* monoclinic HfO2(001) after amination, with bridge-bonded NH2 at 3.8 nm⁻² and bridge-bonded OH at 3.8 nm⁻², surface Hf atom (bonded to 5 O and N, and to S of the adsorbate; 1.2 Å below the adsorbate-free surface's top heavy atom) beside intact adsorbed EtSH, adsorption density 0.95 nm⁻²: r2SCAN on r2SCAN+rVV10 geometries (remark: the surface is metastable, as it has a lower form) Bader charge of Hf (ground state) 2.58 e, Bader charge of Hf (with the core hole, counting its charge) 2.69 e
* α-cristobalite SiO2(101) with 4.9 single silanols per nm², Hf atom (in Cl3HfOZn; bonded to O and 3 Cl) of the adsorbed product of the step Zn-O-H* + HfCl4 → Zn-O-HfCl3* + HCl (earlier: ZnMe2 binds at O-H and loses Me as CH4, then H2O replaces the grafted group's Me with OH, releasing CH4), coverage 0.61 per nm²: r2SCAN on r2SCAN+rVV10 geometries (remark: the product may have lower forms) Bader charge of Hf (ground state) 2.37 e, Bader charge of Hf (with the core hole, counting its charge) 2.42 e, adsorbate's gain of Bader electrons with the core hole (which overstates the charge transfer) 0.10